Simulation summary

Task: estimate the r2SCAN+D3(BJ)-ATM+SOC result for rhombohedral AuAg in #166.
Answer: N(E) within ~0.2 eV of E_F 0.266 states/eV per atom and average electron speed at the Fermi level 13.68 10⁵ m/s

Task: estimate the HSE06 result for L12-ordered Fe₃Pt.
Answer: N(E) within ~0.2 eV of E_F 0.730 states/eV per atom, DOS spin polarization near E_F -78.13 % and largest atomic spin magnetic moment 3.314 μ_B
In experiments on Fe3Pt (Pm-3m), the ordered moment is 2.7 μB (Cu3Au type, for Fe, 4.2 K, atomically ordered).